Simulation summary

Compound & Symmetry & Case & Method & Remark & Result \\
\hline
2H-WSe$_2$ & - & $\mathrm{Ni_{W}}$ defect & r2SCAN+rVV10 with HSE06 band edges & further charges may be stable & no. of unpaired e⁻ (charge +1) 1; no. of unpaired e⁻ (charge -1) 1 \\
tetragonal Mg3 N4 Si1 Sr1 & No. 88 & $\mathrm{V_{Mg}}$ defect, site (0.02, 0.41, 0.56), multiplicity 16, Wyckoff letter f & r2SCAN with HSE06 band edges & - & no. of unpaired e⁻ (charge -1) 1; no. of unpaired e⁻ (charge -2) 0.00 \\
hexagonal C1 Mg1 N2 & No. 194 & $\mathrm{Mg_{i}}$ defect & r2SCAN with HSE06 band edges & - & no. of unpaired e⁻ (charge +2) 0.00; no. of unpaired e⁻ (charge +1) 1; no. of unpaired e⁻ (charge 0) 0.00 \\
MgO & Fm-3m & O vacancy & r2SCAN with HSE06 band edges & further charges may be stable & no. of unpaired e⁻ (charge +2) 0.00; no. of unpaired e⁻ (charge +1) 1; no. of unpaired e⁻ (charge 0) 0.00 \\
monoclinic Ba2 F6 O1 Ti1 & No. 9 & $\mathrm{V_{F}}$ defect, on the 4a site, fractional coordinates 0.32, 0.46, 0.05 & r2SCAN with HSE06 band edges & further charges may be stable; Its formation energy is below zero at every Fermi level, so either the crystal takes up this defect in bulk, or a competing phase that would limit it isn't listed & no. of unpaired e⁻ (charge +1) 0.00; no. of unpaired e⁻ (charge 0) 1 \\
orthorhombic Rb$_2$Li$_{14}$Pb$_3$O$_{14}$ (rubidium lithium lead oxide) & No. 71 & $\mathrm{Ba_{Rb}}$ defect & r2SCAN with HSE06 band edges & further charges may be stable & no. of unpaired e⁻ (charge +1) 0.00; no. of unpaired e⁻ (charge 0) 1 \\
Ag2GeTe2S & Cmc21 & Sr on Ag's site & r2SCAN+rVV10 with HSE06 band edges & - & no. of unpaired e⁻ (charge +1) 0.00; no. of unpaired e⁻ (charge 0) 1; no. of unpaired e⁻ (charge -1) 0.00 \\
rhombohedral Bi$_6$WO$_{12}$ (bismuth tungsten oxide) & No. 148 & $\mathrm{N_{O}}$ defect, site (0.04, 0.17, 0.88), multiplicity 18, Wyckoff letter f & r2SCAN+rVV10 with HSE06 band edges & - & no. of unpaired e⁻ (charge +3) 0.00; no. of unpaired e⁻ (charge +2) 1; no. of unpaired e⁻ (charge +1) 0.00; no. of unpaired e⁻ (charge -1) 0.00 \\
tetragonal Li1 O2 Rb5 Te1 & No. 123 & $\mathrm{Mg_{Li}}$ defect & r2SCAN+rVV10 with HSE06 band edges & - & no. of unpaired e⁻ (charge +1) 0.00; no. of unpaired e⁻ (charge 0) 1 \\
tetragonal Hf2 N2 O1 & No. 139 & $\mathrm{Hf_{i}}$ defect & r2SCAN with HSE06 band edges & further charges may be stable & no. of unpaired e⁻ (charge +4) 0.00; no. of unpaired e⁻ (charge +3) 1; no. of unpaired e⁻ (charge +2) 0.00 \\
hexagonal Sr$_4$Ta$_2$O$_9$ (strontium tantalum oxide) & No. 176 & $\mathrm{Sr_{i}}$ defect & r2SCAN with HSE06 band edges & further charges may be stable & no. of unpaired e⁻ (charge +2) 0.00; no. of unpaired e⁻ (charge +1) 1; no. of unpaired e⁻ (charge 0) 0.00 \\
Rb2Mg5As4 & Cmcm & interstitial As & r2SCAN+rVV10 with HSE06 band edges & - & no. of unpaired e⁻ (charge +1) 0.00; no. of unpaired e⁻ (charge 0) 1; no. of unpaired e⁻ (charge -1) 0.00 \\